First-principles data

* pristine Ru(0001), reaction BuPO3H2 → O2P(OH)Bu* + H* (by O-H scission; BuPO3H2 = butylphosphonic acid), 1.01 nm² periodic slab model: rev-vdW-DF2//r2SCAN+rVV10 (remark: not checked against measurements) reaction energy from the separated reactants to the adsorbed products -2.42 eV